Calculated properties

Nb4VMn5 (P4/mmm) / r²SCAN / mean net atomic charge of Nb from Bader analysis: 0.65 e / mean net atomic charge of V from Bader analysis: 0.57 e / mean net atomic charge of Mn from Bader analysis: -0.63 e
AgZr₂Y (P4mm) / r²SCAN / mean net atomic charge of Y from Bader analysis: 1.13 e / mean net atomic charge of Zr from Bader analysis: 0.17 e / mean net atomic charge of Ag from Bader analysis: -1.31 e